Calculations on the reaction SiH3Cl → SiH3* + Cl* (opening one of the surface's Si-Si bonds) on Si(100)-(2×1), with one Cl on each dimer atom (1.18 nm² cell) with r2SCAN+rVV10 yield a length of the new Si-Si bond in the product of 2.36 Å and a r(Cl–Si) for the bond formed, product structure of 2.07 Å.